Calculated properties

[DFT-PBEsol] Fe3Ni2Au3 [P2/m]: electronic density of states near the Fermi level (within about 0.4 eV) = 0.876 states/eV per atom, spin polarisation near the Fermi level = -57.82 %, max. atomic spin moment ms = 2.810 μ_B
[vdW-DF-cx] tantala [Cmmm], (010) facet, film thickness 19.7 Å: VBM depth below vacuum = 5.5 eV
[DFT-PBEsol] hexagonal-diamond germanium [P63/mmc], (11-20) facet, H-passivated thin film, t = 8.1 Å: VBM depth below vacuum = 4.6 eV
[DFT-PBEsol] ordered Si1.5Ge1.5N4 [R3], neutral N vacancy (next to 2 Ge and 1 Si), 28 atoms/cell: average outward breathing displacement of the defect's nearest neighbours = -0.101 Å, maximum atomic displacement in the host lattice = 0.282 Å